harmonic transition-state theory on r2SCAN+rVV10//rev-vdW-DF2 gives the reaction HCOOH* → HCO* + OH* on Ir(111) precovered with 1.9 hfac per nm² (1.61 nm² cell, hfac: hexafluoroacetylacetonate) (remark: the same calculation in rev-vdW-DF2 missed its lab check on clean surfaces' barriers) a log₁₀ of the forward rate constant k<sub>f</sub> (s⁻¹) at 200 °C of 8.4, a log₁₀ of the forward rate constant k<sub>f</sub> (s⁻¹) at 300 °C of 9.0 and a log₁₀ of the forward rate constant k<sub>f</sub> (s⁻¹) at 400 °C of 9.4.
PBEsol on HSE06 geometries predicts that the Ti<sub>Mg</sub>–Na<sub>Mg</sub> pair in magnesium monoxide (MgO) (Fm-3m) (charge -1, spin 1, about C2v symmetry, nucleus: O with 5 Mg at 2.07 to 2.13 Å and 1 Ti at 2.17 Å, 2.17 Å from the atom with the most spin, mean of 2 alike) has an isotropic ¹⁷O HFCC of 1.23 MHz, an A<sub>dip</sub>(¹⁷O) (A∥ = A<sub>iso</sub> + 2A_dip) of -1.92 MHz and a net spin within the atom's Voronoi cell of 0.034 electrons.
HISS gives the H-decorated V_S near the interface between amorphous Al<sub>2</sub>O<sub>3</sub> and monolayer MoS<sub>2</sub> (distance to interface 1 = 1.5 Å, in 1L-MoS<sub>2</sub>) (remark: one site in one model; the passivant doesn't stay bonded at the defect; its depth differs with its charge; not checked against measurements) an E<sub>b</sub>(H) at constant q = +1 (vs. free H atom, E<sub>b</sub> > 0 means bound) of 3.75 eV and a binding energy relative to a free H atom, positive if bound, Fermi level at the valence-band top of 1L MoS<sub>2</sub> of 3.75 eV.
r2SCAN on HSE06 geometries predicts that the Li<sub>Zn</sub>–Li<sub>Zn</sub> pair in wurtzite zinc monoxide (charge -1, spin 1/2, about C1 symmetry, nucleus: O with 4 Zn at 1.95 to 1.99 Å, 3.06 Å from the atom with the most spin) (remark: in a test radical the isotropic part was over 25% off the all-electron value) has an isotropic ¹⁷O HFCC of -3.98 MHz and an A<sub>dip</sub>(¹⁷O) (A∥ = A<sub>iso</sub> + 2A_dip) of -6.56 MHz.
LC-ωPBE-D3(BJ)/SMD//B3LYP-D4 gives the aqueous-phase attack of the HF<sub>2</sub>⁻ ion that cleaves the Si–N bond of Si(OH)<sub>3</sub>-NHSiH<sub>3</sub> (a cluster representing silicon nitride) (6 additional explicit water molecules, 1 M etchant, associative mechanism) (remark: this method missed its lab check; the change with temperature is unreliable; ωB97M-V's Si-N barriers are far below those from measured etch rates) a log10 k (Eyring, per bond, k in s⁻¹, 80 °C, 1 M etchant) of 3.1.
BEEF-vdW on rev-vdW-DF2 geometries predicts that an ordered monolayer of the alcohol C8H18O (R-OH → RO* + H*, R = octyl, H* on a surface anion) on pristine (10-10) face of GaN (4.06 molecules/nm², 2 per cell) (remark: this kind of calculation missed its lab check; such changes were mostly too negative) has a WF shift vs. uncoated substrate (flat-band vacuum-level step) of -0.19 eV.
rev-vdW-DF2 predicts that CH<sub>3</sub>C(O)CC(CH<sub>3</sub>)O adsorbed on O-precovered Mo(110) with 11.4 O atoms per nm² (supercell area of 1.75 nm²) (remark: this method missed its lab check on clean surfaces; the layer has a lower arrangement that the search missed) has a ΔE<sub>f</sub> (vs. CH<sub>4</sub>(g), H<sub>2</sub>O(g), H<sub>2</sub>(g)) of 3.76 eV.
r2SCAN+rVV10 predicts that the ligand transfer F* + SiBr4 → Br* + SiFBr3, which hands Br to a top Zr atom (originally bonded to 6 F) on (-111) surface of β-ZrF<sub>4</sub> (1.80 nm² supercell) (remark: this method missed its lab check on barriers) has an intrinsic barrier from the adsorbed state of 0.87 eV, an E<sub>TS</sub> relative to the separated reactants of 0.36 eV, a reverse reaction barrier with the products still adsorbed of 1.20 eV and an overall activation barrier including product desorption (maximum energy increase from any state to a subsequent one) of 0.87 eV.
transition-state theory with Eckart tunneling on r2SCAN-D4//ωB97X-D3(BJ) gives the gas-phase oxidative addition Mo(EtCp)2 + H2O → MoH(EtCp)2(OH) (remark: the same calculation in ωB97M-V missed its lab check on rates; needs a change of spin, so may be far slower; another path, which needs no crossing of spins, may set the rate; may be far slower at low pressure) a log10 of the high-pressure rate constant k<sub>∞</sub> (cm³ molecule⁻¹ s⁻¹) on the singlet potential energy surface at T = 100 °C of -19.1, a log10 of the high-pressure rate constant k<sub>∞</sub> (cm³ molecule⁻¹ s⁻¹) on the singlet potential energy surface at T = 200 °C of -18.2, a log10 of the high-pressure rate constant k<sub>∞</sub> (cm³ molecule⁻¹ s⁻¹) on the singlet potential energy surface at T = 300 °C of -17.6 and a log10 of the high-pressure rate constant k<sub>∞</sub> (cm³ molecule⁻¹ s⁻¹) on the singlet potential energy surface at T = 400 °C of -17.1.
r2SCAN + transition-state theory with a kT/h prefactor predicts that an oxygen vacancy (V_O) in the vicinity of the β-Ga<sub>2</sub>O<sub>3</sub>(-201)/amorphous SiO<sub>2</sub> interface (1.0 Å into the β-Ga2O3 from interface 1, total charge +2, reaction: H in the O vacancy + H on a nearby anion → the vacancy + H2) (remark: one path at one site in one model; not checked against measurements) has a log10 of the ZPE-corrected forward rate constant in s⁻¹ at 125 °C of -2.3, a log10 of the ZPE-corrected forward rate constant in s⁻¹ at 400 °C of 4.1, a log10 of the ZPE-corrected reverse rate constant in s⁻¹ at 125 °C of -3.4 and a log10 of the ZPE-corrected reverse rate constant in s⁻¹ at 400 °C of 3.5.
optB86b-vdW gives a bilayer of GaSe-type Ga2SeTe (Te-Ga-Ga-Se from the bottom) on ZrSe2 midway between AbC AccA and AbC BaaB stacking (stacking written from the bottom layer up, anion sites capitalized, lattice mismatch fully accommodated by strain) (remark: not checked against measurements; rough, as the gap is nearly or fully closed) a potential step ΔV (upper minus lower vacuum) of 22.8 mV.
r2SCAN predicts that a Si dangling bond (backed by three Si, a centre of the Pb family) with added F near the interface of Si(001)/Si<sub>2</sub>N<sub>2</sub>O system (0.9 Å on the silicon side of interface no. 1) (remark: one site in one model; the site was built around H, so may be tight; a lower structure may be missing; not checked against measurements) has a passivation energy relative to F<sub>2</sub> molecules (negative if exothermic) with the Fermi level at Si midgap of -4.66 eV and a reaction energy ΔE of defect + HF → passivated defect + 1/2 H<sub>2</sub> (Fermi level at Si midgap, negative when exothermic) of -1.85 eV.